Simulation summary

Task: estimate the PBEsol + non-self-consistent spin-orbit coupling on rescaled r²SCAN geometries result for a freestanding 0.65-nm-thick (112̄0)-oriented thin film of hexagonal MoP [P6̄m2] (4 atomic layers thick, top surface covered by an ordered oxygen overlayer at 5.6 atoms nm⁻², T = 300 K, current ∥ [0001]) (remark: not checked against measurements; a lower magnetic state may have been missed; functionals differ widely on its moments).
Answer: ballistic electrical conductance per unit transverse length 4.10 G₀/nm, ballistic conductance per unit cross-sectional area 0.494 ×10¹⁵ S/m², ratio of ballistic conductance per cross-sectional area to that of the bulk 0.652, fraction of bulk conductivity at the same constant scattering time 0.352 and ballistic conductance relative to the clean film along the same crystal direction 0.752

Task: estimate the HSE06 on r²SCAN geometries result for cleavage along the (0001) plane of hexagonal CrSi₂ [P6₂22] (C40 structure, cleaved between layers 2.10 Å apart, both surfaces terminated by Cr and Si) (remark: not checked against measurements).
Answer: relaxed work of separation W_sep in the 1×1 surface cell (both surfaces combined) 3.21 J/m²

Task: estimate the optB88-vdW//rev-vdW-DF2 result for *CHCHCHCHC + *O → *CCHCHCHC + *OH on Pt(111) (remark: the same calculation in rev-vdW-DF2 missed its lab check).
Answer: activation energy relative to the separately adsorbed reactants 1.33 eV

Q: What does DFT-r2SCAN give for an O atom (bonded to 3 Ga; 3.42 Å from the defect) at interstitial H (charge +1; as a hydroxyl; nearest metals Ga at 2.4 Å, Ga at 2.4 Å, Ga at 2.8 Å, Zn at 2.9 Å and Ga at 3.0 Å) in a-InGaZnO (In:Ga:Zn = 1:4:1) (remark: such values missed their lab check; a learned potential made the glass)?
A: The ¹⁷O quadrupole coupling constant (C_Q) is -4.07 MHz and the ηQ is 0.63.